DFT results

We ran HSE06 on r²SCAN geometries on an O atom (bonded to 1 In, 1 Ga and 2 Zn at 1.90 to 2.13 Å) in amorphous InGaZnO4 of low density (5.24 g/cm³) (defect-free, quenched sample 4) (remark: such values missed their lab check; a learned potential made the glass) and found that its C_Q(¹⁷O) is 1.89 MHz.